DFT results

BaPdGe$_2$ (barium palladium germanide) (Cmcm, No. 63) by r2SCAN => R(450 nm) 38 %, R(550 nm) 43 %, R(633 nm) 50 %, R(650 nm) 50 %
NaTl$_2$Rh$_3$O$_8$ (sodium thallium rhodium oxide) (R3m, No. 160) by r2SCAN => R(450 nm) 31 %, R(550 nm) 24 %, R(633 nm) 20 %, R(650 nm) 18 %
intermetallic LaY$_3$Ag$_4$ (P4/mmm, No. 123) by r2SCAN => R(450 nm) 44 %, R(550 nm) 39 %, R(633 nm) 54 %, R(650 nm) 56 %
ScZr$_2$NiIr$_2$Al$_3$ (Amm2, No. 38) by r2SCAN => R(450 nm) 52 %, R(550 nm) 57 %, R(633 nm) 52 %, R(650 nm) 53 %